Computed values

Formula & Space group & Case & Theory & Remark & Formation energy from the elements [eV per atom] \\
\hline
SrAu$_2$P & I$\bar{4}$m2 & - & rVV10 & doubtful: it includes the strain energy of another functional's geometry & -0.63 \\
Zr$_2$TiSe$_3$Te$_3$ & Cm & freestanding sheet, 1-layer-thick film & SevenNet-0 (machine-learned potential) & doubtful: it includes the strain energy of another functional's geometry & -1.06 \\